Task: estimate the RPBE//r²SCAN+rVV10 result for the reaction PbH* + F* + SiH4(g) → PbH2* + SiH3F(g) at a top Pb atom (originally bonded to 7 F) on β-PbF2(111) (1.35 nm² cell) (remark: not checked against measurements; a state may be metastable; may include a rearrangement of the surface).
Answer: reaction energy of the ligand's uptake 0.19 eV

Q: What does rev-vdW-DF2//r²SCAN+rVV10 give for the reaction Hf(OCH3)3* + F* + Si(CH3)3(OCH3)(g) → Hf(OCH3)4* + SiF(CH3)3(g) at a top Hf atom (originally bonded to 6 F; already out on the surface, 6.3 Å from its lattice site) on fluorinated monoclinic HfO₂(1̄11) surface at a F coverage of 18.3 nm⁻² (rebuilt surface structure, A_cell = 1.31 nm²) (remark: not checked against measurements; includes a rearrangement of the surface; the surface has many rebuilt forms, and lower ones may exist; the surface is metastable, as it has a lower form)?
A: The reaction energy of the ligand's uptake is -0.27 eV.